Relaxed structures from a DFT study of these cases:
- atomic P on the Al-terminated Al3Ti(110) surface; 1.4 P atoms/nm²
- subsurface interstitial P under the Al-terminated Al3Ti(110) surface; 1.4 P atoms/nm²
- inward diffusion of P at the Al-terminated Al3Ti(110) surface; 1.4 P atoms/nm²
- outward diffusion of P at the Al-terminated Al3Ti(110) surface; 1.4 P atoms/nm²
- the transition state for diffusion of P into the Al-terminated Al3Ti(110) surface; 1.4 P atoms/nm²

They can include metastable forms, forms that only their symmetry keeps from distorting, and reference structures, such as a clean host or a free molecule. Many lattices were held, and may come from another functional. Learned potentials proposed many of the starting structures, and made any amorphous part.

A slab (42 Al, 1 P and 12 Ti atoms), relaxed in rev-vdW-DF2 with the first 18 atoms held:
55
Lattice="9.1961 0 0 -4.0263 7.6053 0 0 0 24.3" pbc="T T F"
Al 4.598 0 5.5
Al 6.992 1.268 5.5
Al 0.191 2.535 5.5
Al 2.585 3.803 5.5
Al 4.979 5.07 5.5
Al -1.823 6.338 5.5
Ti 0 0 6.854
Al 2.394 1.268 6.854
Ti 4.789 2.535 6.854
Al -2.013 3.803 6.854
Ti 0.381 5.07 6.854
Al 2.776 6.338 6.854
Al 4.598 0 8.209
Al 6.992 1.268 8.209
Al 0.191 2.535 8.209
Al 2.585 3.803 8.209
Al 4.979 5.07 8.209
Al -1.823 6.338 8.209
Ti 2.394 1.264 9.63
Al 4.789 2.535 9.562
Ti -2.014 3.805 9.645
Al 0.381 5.07 9.562
Ti 2.779 6.336 9.63
Al -4.024 7.6 9.569
Al 6.994 1.271 10.932
Al 0.187 2.536 10.931
Al 2.584 3.798 10.921
Al 0.576 7.604 10.921
Al 4.982 5.069 10.953
Al -1.822 6.335 10.952
Ti 0.001 -0.001 12.277
Al 2.394 1.253 12.311
Ti 4.779 2.535 12.253
Ti 0.387 5.079 12.253
Al 2.788 6.33 12.311
Al -2.017 3.811 12.358
Al 4.601 0.012 13.613
Al 6.994 1.258 13.625
Al 0.197 2.529 13.625
Al 2.573 3.807 13.613
Al 4.986 5.061 13.692
Al -1.819 6.327 13.692
Ti 2.4 1.263 15.017
Ti 2.775 6.33 15.017
Al 4.774 2.521 15.111
Al 0.4 5.074 15.111
Al 9.195 0 15.166
Ti -2.029 3.832 15.159
Al 4.657 0.009 16.259
Al 7 1.248 16.268
Al 0.202 2.516 16.269
Al 2.543 3.758 16.259
Al 4.768 5.183 16.44
Al -1.799 6.574 16.44
P 6.764 4.592 17.48

A slab (42 Al, 1 P and 12 Ti atoms), relaxed in rev-vdW-DF2 with the first 18 atoms held:
55
Lattice="9.1961 0 0 -4.0263 7.6053 0 0 0 24.3" pbc="T T F"
Al 4.598 0 5.5
Al 6.992 1.268 5.5
Al 0.191 2.535 5.5
Al 2.585 3.803 5.5
Al 4.979 5.07 5.5
Al -1.823 6.338 5.5
Ti 0 0 6.854
Al 2.394 1.268 6.854
Ti 4.789 2.535 6.854
Al -2.013 3.803 6.854
Ti 0.381 5.07 6.854
Al 2.776 6.338 6.854
Al 4.598 0 8.209
Al 6.992 1.268 8.209
Al 0.191 2.535 8.209
Al 2.585 3.803 8.209
Al 4.979 5.07 8.209
Al -1.823 6.338 8.209
Al 0.001 0 9.561
Ti 2.395 1.268 9.637
Al 4.789 2.536 9.57
Ti -2.012 3.803 9.635
Al 0.378 5.069 9.568
Ti 2.775 6.337 9.625
Al 4.596 0.001 10.94
Al 6.994 1.269 10.928
Al 0.19 2.535 10.94
Al 2.585 3.8 10.94
Al 4.982 5.069 10.927
Al -1.823 6.337 10.94
Ti 0.009 0.004 12.254
Al 2.405 1.273 12.339
Ti 4.794 2.537 12.285
Al 7.181 3.801 12.329
Ti 0.37 5.064 12.286
Al 2.766 6.333 12.299
Al 6.97 1.264 13.629
Al 0.183 2.529 13.649
Al 2.574 3.799 13.639
Al 4.964 5.052 13.629
Al -1.831 6.334 13.649
Al 0.563 7.598 13.639
Al 5.053 7.542 14.938
Ti 2.733 6.314 15
Ti 2.331 1.233 15.13
Ti 7.154 3.787 15.058
Al 0.389 5.075 15.131
Al 4.753 2.516 15.213
Al 6.975 1.271 16.286
Al 2.568 3.862 16.282
Al 4.972 5.052 16.286
Al 0.612 7.556 16.282
Al 0.116 2.67 16.36
Al -1.753 6.199 16.36
P 0.893 0.471 17.069

A slab (42 Al, 1 P and 12 Ti atoms), relaxed in rev-vdW-DF2 with the first 18 atoms held:
55
Lattice="9.1961 0 0 -4.0263 7.6053 0 0 0 24.3" pbc="T T F"
Al 4.598 0 5.5
Al 6.992 1.268 5.5
Al 0.191 2.535 5.5
Al 2.585 3.803 5.5
Al 4.979 5.07 5.5
Al -1.823 6.338 5.5
Ti 0 0 6.854
Al 2.394 1.268 6.854
Ti 4.789 2.535 6.854
Al -2.013 3.803 6.854
Ti 0.381 5.07 6.854
Al 2.776 6.338 6.854
Al 4.598 0 8.209
Al 6.992 1.268 8.209
Al 0.191 2.535 8.209
Al 2.585 3.803 8.209
Al 4.979 5.07 8.209
Al -1.823 6.338 8.209
Al 0.381 5.069 9.531
Al 0.001 0 9.577
Ti 2.394 1.267 9.635
Al 4.787 2.534 9.577
Ti 7.182 3.802 9.636
Ti 2.776 6.338 9.636
Al 4.596 0.002 10.931
Al 6.992 1.267 10.949
Al 0.192 2.533 10.931
Al 2.585 3.8 10.931
Al 4.979 5.069 10.949
Al -1.824 6.34 10.931
Ti 0.38 5.07 12.17
Ti 0.012 0.006 12.297
Al 2.394 1.267 12.333
Ti 4.775 2.528 12.298
Al 7.169 3.795 12.336
Al 2.788 6.345 12.335
Al 4.598 0.018 13.642
Al 0.189 2.516 13.641
Al 2.6 3.793 13.641
Al -1.839 6.347 13.642
Al 6.991 1.268 13.665
Al 4.978 5.071 13.665
Al 0.383 5.067 14.704
Ti 2.393 1.268 15.064
Ti -1.986 3.818 15.112
Ti 2.747 6.324 15.109
Al 4.818 2.552 15.183
Al 5.137 7.59 15.182
Al 4.556 0.049 16.329
Al 6.99 1.268 16.334
Al 0.228 2.484 16.33
Al 2.602 3.742 16.329
Al 4.977 5.071 16.335
Al -1.844 6.399 16.33
P 0.368 5.067 17.025

A slab (42 Al, 1 P and 12 Ti atoms), relaxed in rev-vdW-DF2 with the first 18 atoms held:
55
Lattice="9.1961 0 0 -4.0263 7.6053 0 0 0 24.3" pbc="T T F"
Al 4.598 0 5.5
Al 6.992 1.268 5.5
Al 0.191 2.535 5.5
Al 2.585 3.803 5.5
Al 4.979 5.07 5.5
Al -1.823 6.338 5.5
Ti 0 0 6.854
Al 2.394 1.268 6.854
Ti 4.789 2.535 6.854
Al -2.013 3.803 6.854
Ti 0.381 5.07 6.854
Al 2.776 6.338 6.854
Al 4.598 0 8.209
Al 6.992 1.268 8.209
Al 0.191 2.535 8.209
Al 2.585 3.803 8.209
Al 4.979 5.07 8.209
Al -1.823 6.338 8.209
Al 0.001 0 9.568
Ti 2.395 1.268 9.632
Al 4.789 2.534 9.558
Ti -2.014 3.803 9.632
Al 0.381 5.07 9.568
Ti 2.775 6.338 9.623
Al 6.992 1.265 10.931
Al 0.19 2.535 10.94
Al 2.585 3.805 10.931
Al 4.976 5.071 10.931
Al -1.823 6.338 10.94
Al 0.574 7.604 10.931
Al 2.373 1.257 12.319
Ti 4.788 2.535 12.276
Al -1.993 3.814 12.319
Ti 0.391 5.076 12.281
Al 2.775 6.337 12.294
Ti 5.159 7.6 12.281
Al 7.019 1.227 13.641
Al 0.19 2.536 13.643
Al 2.558 3.844 13.642
Al 4.96 5.116 13.642
Al -1.823 6.339 13.643
Al 0.591 7.56 13.642
P 4.788 2.535 14.664
Ti 2.775 6.339 14.994
Ti 2.561 1.357 15.077
Ti 7.016 3.715 15.077
Al 0.07 0.038 15.177
Al 0.311 5.034 15.176
Al 7.047 1.154 16.328
Al 0.191 2.536 16.296
Al 2.53 3.918 16.328
Al 4.916 5.18 16.328
Al -1.822 6.339 16.297
Al 0.636 7.497 16.328
Al 4.789 2.537 17.052

A slab (42 Al, 1 P and 12 Ti atoms), relaxed in rev-vdW-DF2 with the first 18 atoms held:
55
Lattice="9.1961 0 0 -4.0263 7.6053 0 0 0 24.3" pbc="T T F"
Al 4.598 0 5.5
Al 6.992 1.268 5.5
Al 0.191 2.535 5.5
Al 2.585 3.803 5.5
Al 4.979 5.07 5.5
Al -1.823 6.338 5.5
Ti 0 0 6.854
Al 2.394 1.268 6.854
Ti 4.789 2.535 6.854
Al -2.013 3.803 6.854
Ti 0.381 5.07 6.854
Al 2.776 6.338 6.854
Al 4.598 0 8.209
Al 6.992 1.268 8.209
Al 0.191 2.535 8.209
Al 2.585 3.803 8.209
Al 4.979 5.07 8.209
Al -1.823 6.338 8.209
Al 4.785 2.542 9.545
Ti 2.378 1.256 9.637
Ti -1.994 3.81 9.638
Al 0.388 5.07 9.586
Al 5.166 7.599 9.586
Ti 2.783 6.323 9.833
Al 4.424 0.075 10.828
Al 7.028 1.453 10.828
Al 2.546 3.636 10.837
Al 5.139 5.008 10.837
Al 0.194 2.533 10.98
Al -1.823 6.334 10.98
Ti 4.787 2.539 12.318
Ti 0.55 5.136 12.334
Ti 5.02 7.502 12.334
Al 2.324 1.222 12.375
Al -1.936 3.836 12.375
P 3.319 5.31 12.384
Al 2.25 7.33 12.364
Al 0.191 2.529 13.677
Al -1.818 6.333 13.677
Al 4.431 0.088 13.902
Al 7.013 1.456 13.901
Al 2.553 3.608 13.882
Al 5.158 4.986 13.882
Ti 2.79 6.31 14.861
Ti 2.383 1.253 15.143
Ti -1.995 3.804 15.143
Al 0.402 5.07 15.26
Al 5.158 7.587 15.259
Al 4.793 2.526 15.404
Al 0.196 2.521 16.346
Al -1.816 6.325 16.346
Al 6.992 1.216 16.484
Al 2.595 3.835 16.458
Al 4.945 5.081 16.459
Al 0.613 7.577 16.484

A slab (42 Al, 1 P and 12 Ti atoms), relaxed in rev-vdW-DF2 with the first 18 atoms held:
55
Lattice="9.1961 0 0 -4.0263 7.6053 0 0 0 24.3" pbc="T T F"
Al 4.598 0 5.5
Al 6.992 1.268 5.5
Al 0.191 2.535 5.5
Al 2.585 3.803 5.5
Al 4.979 5.07 5.5
Al -1.823 6.338 5.5
Ti 0 0 6.854
Al 2.394 1.268 6.854
Ti 4.789 2.535 6.854
Al -2.013 3.803 6.854
Ti 0.381 5.07 6.854
Al 2.776 6.338 6.854
Al 4.598 0 8.209
Al 6.992 1.268 8.209
Al 0.191 2.535 8.209
Al 2.585 3.803 8.209
Al 4.979 5.07 8.209
Al -1.823 6.338 8.209
Al 4.924 2.607 9.432
Al 0.335 5.046 9.541
Al 0.008 0.004 9.588
Ti -1.988 3.816 9.647
Ti 2.447 1.296 9.747
Ti 2.764 6.332 9.673
Al 6.993 1.242 10.912
Al 2.407 3.918 10.907
Al 4.958 5.086 10.913
Al 0.567 7.393 10.907
Al 0.138 2.509 10.982
Al -1.874 6.309 10.982
P 4.031 2.132 11.537
Ti 0.275 5.015 12.339
Ti 5.071 7.554 12.33
Al 6.926 3.668 12.373
Al 2.697 6.297 12.362
Al 2.203 1.167 12.623
Al 6.99 1.133 13.694
Al 0.04 2.514 13.718
Al 2.342 3.863 13.747
Al 4.866 5.147 13.694
Al -1.924 6.227 13.719
Al 0.485 7.374 13.748
Ti 4.632 2.455 13.849
Ti 2.683 6.289 15.066
Ti 6.996 3.705 15.177
Al 0.227 4.989 15.244
Al 5.126 7.583 15.229
Ti 2.387 1.264 15.305
Al 6.927 1.135 16.367
Al 0.083 2.489 16.359
Al 2.451 3.848 16.418
Al 4.833 5.091 16.367
Al -1.921 6.276 16.359
Al 0.533 7.47 16.419
Al 4.684 2.48 16.575

A slab (42 Al, 1 P and 12 Ti atoms), relaxed in rev-vdW-DF2 with the first 18 atoms held:
55
Lattice="9.1961 0 0 -4.0263 7.6053 0 0 0 24.3" pbc="T T F"
Al 4.598 0 5.5
Al 6.992 1.268 5.5
Al 0.191 2.535 5.5
Al 2.585 3.803 5.5
Al 4.979 5.07 5.5
Al -1.823 6.338 5.5
Ti 0 0 6.854
Al 2.394 1.268 6.854
Ti 4.789 2.535 6.854
Al -2.013 3.803 6.854
Ti 0.381 5.07 6.854
Al 2.776 6.338 6.854
Al 4.598 0 8.209
Al 6.992 1.268 8.209
Al 0.191 2.535 8.209
Al 2.585 3.803 8.209
Al 4.979 5.07 8.209
Al -1.823 6.338 8.209
Al 0.002 0.001 9.57
Ti 2.393 1.267 9.634
Al 4.787 2.534 9.57
Ti 7.181 3.802 9.637
Al 0.38 5.069 9.563
Ti 2.776 6.338 9.624
Al 4.596 0 10.925
Al 6.993 1.271 10.938
Al 0.191 2.535 10.94
Al 2.583 3.801 10.925
Al 4.982 5.069 10.938
Al -1.823 6.338 10.941
Ti 0.009 0.005 12.29
Al 2.395 1.269 12.328
Ti 4.782 2.532 12.281
Al 7.173 3.798 12.338
Ti 0.373 5.066 12.261
Al 2.782 6.342 12.296
Al 4.613 0.015 13.625
Al 7.001 1.271 13.638
Al 0.197 2.544 13.649
Al 2.605 3.807 13.625
Al 4.986 5.076 13.637
Al -1.812 6.34 13.65
Al 0.5 5.134 14.963
Ti 2.817 6.36 14.999
Ti 2.429 1.286 15.055
Ti -1.95 3.836 15.122
Al 5.164 7.601 15.133
Al 4.829 2.557 15.21
Al 4.617 0.027 16.281
Al 7.018 1.21 16.279
Al 2.617 3.804 16.28
Al 4.946 5.124 16.279
Al 0.279 2.401 16.36
Al -1.883 6.486 16.361
P -0.569 4.567 17.075

A slab (42 Al, 1 P and 12 Ti atoms), relaxed in rev-vdW-DF2 with the first 18 atoms held:
55
Lattice="9.1961 0 0 -4.0263 7.6053 0 0 0 24.3" pbc="T T F"
Al 4.598 0 5.5
Al 6.992 1.268 5.5
Al 0.191 2.535 5.5
Al 2.585 3.803 5.5
Al 4.979 5.07 5.5
Al -1.823 6.338 5.5
Ti 0 0 6.854
Al 2.394 1.268 6.854
Ti 4.789 2.535 6.854
Al -2.013 3.803 6.854
Ti 0.381 5.07 6.854
Al 2.776 6.338 6.854
Al 4.598 0 8.209
Al 6.992 1.268 8.209
Al 0.191 2.535 8.209
Al 2.585 3.803 8.209
Al 4.979 5.07 8.209
Al -1.823 6.338 8.209
Al 4.789 2.535 9.545
Al 0.001 0 9.609
Ti 2.396 1.269 9.629
Ti -2.012 3.803 9.616
Al 0.385 5.072 9.567
Ti 2.776 6.338 9.631
Al 4.602 0 10.933
Al 6.998 1.268 10.93
Al 0.191 2.535 10.935
Al 2.587 3.806 10.934
Al 4.982 5.075 10.931
Al -1.822 6.338 10.935
Ti 4.787 2.534 12.211
Al 2.38 1.26 12.319
Al -2.003 3.808 12.291
Ti 0.399 5.08 12.276
Al 2.793 6.348 12.328
Ti 0.003 0.002 12.441
Al 6.957 1.324 13.618
Al 0.162 2.602 13.619
Al 2.577 3.809 13.636
Al 5.005 5.009 13.618
Al -1.783 6.277 13.619
Al 0.573 7.595 13.636
Al 4.723 2.5 14.895
Ti 2.236 1.184 15.034
Ti 7.164 3.792 15.043
Ti 2.927 6.418 15.032
P 0.016 0.008 15.234
Al 0.425 5.093 15.174
Al 4.596 0.005 16.331
Al 6.96 1.308 16.301
Al 0.136 2.555 16.276
Al 2.588 3.799 16.332
Al 4.996 5.021 16.302
Al -1.837 6.28 16.277
Al 4.715 2.496 17.579

A slab (42 Al, 1 P and 12 Ti atoms), relaxed in rev-vdW-DF2 with the first 18 atoms held:
55
Lattice="9.1961 0 0 -4.0263 7.6053 0 0 0 24.3" pbc="T T F"
Al 4.598 0 5.5
Al 6.992 1.268 5.5
Al 0.191 2.535 5.5
Al 2.585 3.803 5.5
Al 4.979 5.07 5.5
Al -1.823 6.338 5.5
Ti 0 0 6.854
Al 2.394 1.268 6.854
Ti 4.789 2.535 6.854
Al -2.013 3.803 6.854
Ti 0.381 5.07 6.854
Al 2.776 6.338 6.854
Al 4.598 0 8.209
Al 6.992 1.268 8.209
Al 0.191 2.535 8.209
Al 2.585 3.803 8.209
Al 4.979 5.07 8.209
Al -1.823 6.338 8.209
Al 0.001 0 9.564
Ti 2.397 1.268 9.635
Al 4.79 2.535 9.569
Ti -2.012 3.803 9.635
Al 0.379 5.069 9.57
Ti 2.775 6.337 9.624
Al 4.597 0.001 10.937
Al 6.995 1.269 10.926
Al 0.191 2.534 10.94
Al 2.586 3.801 10.937
Al 4.983 5.071 10.926
Al -1.822 6.338 10.939
Ti 0.01 0.004 12.262
Al 2.406 1.272 12.334
Ti 4.796 2.538 12.281
Al 7.182 3.801 12.327
Ti 0.372 5.064 12.287
Al 2.77 6.333 12.298
Al 6.975 1.262 13.626
Al 0.187 2.527 13.647
Al 2.577 3.8 13.634
Al 4.965 5.056 13.628
Al -1.83 6.335 13.647
Al 0.566 7.599 13.635
Ti 2.739 6.317 15.004
Al 5.058 7.544 14.973
Ti 2.34 1.238 15.114
Ti 7.153 3.785 15.053
Al 0.392 5.074 15.139
Al 4.754 2.516 15.208
Al 6.965 1.269 16.281
Al 2.565 3.86 16.276
Al 4.965 5.044 16.283
Al 0.61 7.555 16.277
Al 0.107 2.669 16.357
Al -1.757 6.191 16.357
P 0.975 0.514 17.079

A slab (42 Al, 1 P and 12 Ti atoms), relaxed in rev-vdW-DF2 with the first 18 atoms held:
55
Lattice="9.1961 0 0 -4.0263 7.6053 0 0 0 24.3" pbc="T T F"
Al 4.598 0 5.5
Al 6.992 1.268 5.5
Al 0.191 2.535 5.5
Al 2.585 3.803 5.5
Al 4.979 5.07 5.5
Al -1.823 6.338 5.5
Ti 0 0 6.854
Al 2.394 1.268 6.854
Ti 4.789 2.535 6.854
Al -2.013 3.803 6.854
Ti 0.381 5.07 6.854
Al 2.776 6.338 6.854
Al 4.598 0 8.209
Al 6.992 1.268 8.209
Al 0.191 2.535 8.209
Al 2.585 3.803 8.209
Al 4.979 5.07 8.209
Al -1.823 6.338 8.209
Al 9.195 0.001 9.555
Ti 2.395 1.267 9.612
Al 4.789 2.536 9.555
Ti -2.012 3.801 9.634
Al 0.38 5.072 9.611
Ti 2.777 6.336 9.634
Al 6.991 1.265 10.932
Al 0.194 2.54 10.921
Al 2.58 3.803 10.921
Al 4.983 5.071 10.932
Al -1.815 6.34 10.927
Al 0.566 7.6 10.927
Ti 4.796 2.541 12.242
Ti 5.162 7.603 12.242
Al 2.383 1.291 12.28
Al -2 3.801 12.326
Al 2.77 6.327 12.326
Ti 0.371 5.091 12.494
Al 4.588 0.176 13.597
Al 6.999 1.246 13.644
Al 0.165 2.388 13.598
Al 2.723 3.742 13.598
Al 4.995 5.054 13.644
Al -1.961 6.446 13.597
Al 4.94 2.562 15.041
Ti -1.785 3.871 15.04
P -0.023 5.837 14.986
Ti 2.594 6.189 15.041
Al 5.065 7.498 15.04
Ti 2.351 1.353 15.06
Al 1.003 3.898 15.507
Al 6.901 1.137 16.3
Al 5.143 5.074 16.299
Al 4.475 0.223 16.434
Al -1.934 6.568 16.434
Al 0.092 1.95 16.688
Al 3.127 3.56 16.685

A slab (42 Al, 1 P and 12 Ti atoms), relaxed in rev-vdW-DF2 with the first 18 atoms held:
55
Lattice="9.1961 0 0 -4.0263 7.6053 0 0 0 24.3" pbc="T T F"
Al 4.598 0 5.5
Al 6.992 1.268 5.5
Al 0.191 2.535 5.5
Al 2.585 3.803 5.5
Al 4.979 5.07 5.5
Al -1.823 6.338 5.5
Ti 0 0 6.854
Al 2.394 1.268 6.854
Ti 4.789 2.535 6.854
Al -2.013 3.803 6.854
Ti 0.381 5.07 6.854
Al 2.776 6.338 6.854
Al 4.598 0 8.209
Al 6.992 1.268 8.209
Al 0.191 2.535 8.209
Al 2.585 3.803 8.209
Al 4.979 5.07 8.209
Al -1.823 6.338 8.209
Al -0.003 0.005 9.552
Ti 2.393 1.268 9.636
Al 4.788 2.536 9.578
Ti -2.013 3.802 9.637
Al 0.385 5.063 9.572
Ti 2.776 6.337 9.626
Al 6.992 1.269 10.935
Al 0.188 2.537 10.941
Al 2.584 3.804 10.942
Al 4.981 5.07 10.935
Al -1.819 6.335 10.899
Al 0.573 7.603 10.933
Ti 0.01 0 12.23
Al 2.407 1.272 12.335
Ti 4.793 2.541 12.299
Al 7.177 3.808 12.338
Ti 0.372 5.066 12.297
Al 2.771 6.331 12.317
Al 6.966 1.291 13.642
Al 0.187 2.543 13.648
Al 4.961 5.072 13.634
Al -1.83 6.337 13.574
Al 0.584 7.597 13.615
Al 2.589 3.793 13.652
Al 9.113 0.05 14.878
Ti 2.379 1.165 15.094
Ti -2.002 3.884 15.076
Ti 2.774 6.341 15.071
Al 4.788 2.547 15.245
Al 0.438 5.038 15.186
P -1.792 6.328 16.022
Al 7.016 1.317 16.319
Al 2.584 3.776 16.311
Al 4.979 5.152 16.323
Al 0.616 7.564 16.256
Al 0.209 2.505 16.354
Al -3.748 7.583 17.547

A slab (42 Al, 1 P and 12 Ti atoms), relaxed in rev-vdW-DF2 with the first 18 atoms held:
55
Lattice="9.1961 0 0 -4.0263 7.6053 0 0 0 24.3" pbc="T T F"
Al 4.598 0 5.5
Al 6.992 1.268 5.5
Al 0.191 2.535 5.5
Al 2.585 3.803 5.5
Al 4.979 5.07 5.5
Al -1.823 6.338 5.5
Ti 0 0 6.854
Al 2.394 1.268 6.854
Ti 4.789 2.535 6.854
Al -2.013 3.803 6.854
Ti 0.381 5.07 6.854
Al 2.776 6.338 6.854
Al 4.598 0 8.209
Al 6.992 1.268 8.209
Al 0.191 2.535 8.209
Al 2.585 3.803 8.209
Al 4.979 5.07 8.209
Al -1.823 6.338 8.209
Al 4.787 2.539 9.545
Ti 2.374 1.26 9.636
Ti -1.995 3.815 9.637
Al 0.392 5.067 9.585
Al 5.166 7.595 9.585
Ti 2.782 6.327 9.851
Al 4.41 0.067 10.814
Al 7.043 1.46 10.816
Al 2.564 3.639 10.852
Al 5.126 4.996 10.85
Al 0.203 2.543 10.981
Al -1.835 6.332 10.981
Ti 4.8 2.513 12.317
Ti 0.551 5.15 12.334
Ti 5.008 7.509 12.334
Al 2.324 1.218 12.374
Al -1.933 3.834 12.375
P 3.289 5.372 12.376
Al 2.22 7.383 12.373
Al 0.2 2.546 13.679
Al -1.835 6.336 13.679
Al 4.415 0.081 13.932
Al 7.029 1.465 13.926
Al 2.573 3.615 13.853
Al 5.142 4.977 13.855
Ti 2.786 6.317 14.855
Ti 2.375 1.265 15.143
Ti -2.001 3.816 15.143
Al 0.399 5.079 15.263
Al 5.153 7.595 15.264
Al 4.792 2.529 15.401
Al 0.187 2.53 16.349
Al -1.817 6.337 16.35
Al 2.59 3.845 16.437
Al 4.942 5.087 16.439
Al 6.984 1.226 16.504
Al 0.607 7.589 16.509

A slab (42 Al, 1 P and 12 Ti atoms), relaxed in rev-vdW-DF2 with the first 18 atoms held:
55
Lattice="9.1961 0 0 -4.0263 7.6053 0 0 0 24.3" pbc="T T F"
Al 4.598 0 5.5
Al 6.992 1.268 5.5
Al 0.191 2.535 5.5
Al 2.585 3.803 5.5
Al 4.979 5.07 5.5
Al -1.823 6.338 5.5
Ti 0 0 6.854
Al 2.394 1.268 6.854
Ti 4.789 2.535 6.854
Al -2.013 3.803 6.854
Ti 0.381 5.07 6.854
Al 2.776 6.338 6.854
Al 4.598 0 8.209
Al 6.992 1.268 8.209
Al 0.191 2.535 8.209
Al 2.585 3.803 8.209
Al 4.979 5.07 8.209
Al -1.823 6.338 8.209
Ti 2.397 1.272 9.624
Al 4.788 2.541 9.563
Ti -2.012 3.803 9.622
Al 0.383 5.067 9.588
Ti 2.773 6.333 9.624
Al -4.026 7.604 9.574
Al 6.987 1.284 10.927
Al 0.186 2.536 10.932
Al 2.583 3.807 10.937
Al 4.985 5.072 10.927
Al -1.817 6.323 10.938
Al 0.573 7.604 10.918
Al 2.393 1.178 12.278
Ti 4.724 2.559 12.256
Al -1.998 3.808 12.309
Al 2.767 6.426 12.271
Ti 5.16 7.601 12.304
Ti 0.461 5.049 12.358
Al 7.011 1.271 13.631
Al 0.211 2.542 13.628
P 2.601 3.787 13.589
Al 4.967 5.067 13.633
Al -1.82 6.325 13.645
Al 0.569 7.599 13.635
Al 4.866 2.479 14.902
Ti 2.752 6.277 14.944
Ti 2.422 1.335 14.976
Ti -2.014 3.803 15.033
Al 5.169 7.601 15.187
Al 0.325 5.104 15.317
Al 2.592 3.82 16.187
Al 4.601 0.018 16.33
Al 6.982 1.238 16.306
Al 0.178 2.523 16.261
Al 4.965 5.057 16.316
Al -1.849 6.372 16.284
Al 4.701 2.537 17.515
